Calculated properties

PBE0-D3(BJ) gives gaseous CoCp(CO)(OH2) (remark: a ground state's spin is unsure) a r_min(Co–C), centre to ligand of 1.779 Å, an upper end of the range of central Co to ligand C distances of 2.252 Å, a r(Co-O) between the central atom and the ligand of 2.246 Å, an intrinsic atomic orbital charge on the central Co of 0.86 e and an atoms-in-molecules (AIM) charge of the central Co atom of 0.79 e.